DFT results

crystal; symmetry; theory; calculated smallest direct gap [eV]
NaCoCrF6; R3; DFT (PBE); 0.77
LiPdCrF6; P42nm, #102; r2SCAN+U; 2.10